{"formula": "zinc-blende GaAs", "sg": "F-43m", "xc": "r²SCAN with spin-orbit coupling", "valley splitting at the valence band maximum (r2SCAN) [meV]": 0.000}
{"formula": "RbTa₈B₂Te₈", "sg": "Cm", "xc": "r²SCAN", "shear modulus [GPa]": 11, "Young's modulus [GPa]": 29}